DFT results

strontium rhodium oxide (Sr2RhO3) in Immm by DFT-r2SCAN → mean Bader charge (Sr) 1.56 e, mean Bader charge (Rh) 0.74 e, mean Bader charge (O) -1.29 e
C16H19BrN2O2 in P21 by r²SCAN+rVV10 → mean Bader charge (C) 0.22 e, mean Bader charge (H) 0.05 e, mean Bader charge (O) -1.25 e, mean Bader charge (N) -0.91 e, mean Bader charge (Br) -0.08 e
LaScS3 in Pnma by DFT-r2SCAN → mean Bader charge (La) 1.97 e, mean Bader charge (Sc) 1.88 e, mean Bader charge (S) -1.28 e
Zr-Fe-Co compound Zr6FeCo5 in Cmmm by DFT-r2SCAN → mean Bader charge (Zr) 1.34 e, mean Bader charge (Fe) -1.36 e, mean Bader charge (Co) -1.34 e
scandium aluminum germanide (Sc3Al2Ge4) in C2/m by DFT-r2SCAN → mean Bader charge (Sc) 1.52 e, mean Bader charge (Al) 1.50 e, mean Bader charge (Ge) -1.89 e
nickel rhodium sulfide (NiRh5S8) in F-43m by DFT-r2SCAN → mean Bader charge (Ni) 0.54 e, mean Bader charge (Rh) 0.55 e, mean Bader charge (S) -0.41 e
ordered Hf0.5Ti0.5As0.5P0.5 in P-3m1 by DFT-r2SCAN → mean Bader charge (Hf) 1.72 e, mean Bader charge (Ti) 1.49 e, mean Bader charge (As) -1.41 e, mean Bader charge (P) -1.80 e
rubidium potassium copper arsenide (RbK4CuAs2) in P63/mmc by r²SCAN+rVV10 → mean Bader charge (Rb) 0.70 e, mean Bader charge (K) 0.72 e, mean Bader charge (Cu) -0.27 e, mean Bader charge (As) -1.65 e
Nb4AlGeC2 in P-6m2 by DFT-r2SCAN → mean Bader charge (Nb) 1.22 e, mean Bader charge (Al) -0.29 e, mean Bader charge (Ge) -0.89 e, mean Bader charge (C) -1.85 e
calcium tin oxide (CaSnO3) in R-3c by DFT-r2SCAN → mean Bader charge (Ca) 1.61 e, mean Bader charge (Sn) 2.59 e, mean Bader charge (O) -1.40 e
Li6CuB4O10 in P1 by r²SCAN+U → mean Bader charge (Li) 0.90 e, mean Bader charge (Cu) 1.22 e, mean Bader charge (B) 2.41 e, mean Bader charge (O) -1.63 e
V6MoFe in Cmmm by DFT-r2SCAN → mean Bader charge (V) 0.34 e, mean Bader charge (Mo) -0.95 e, mean Bader charge (Fe) -1.09 e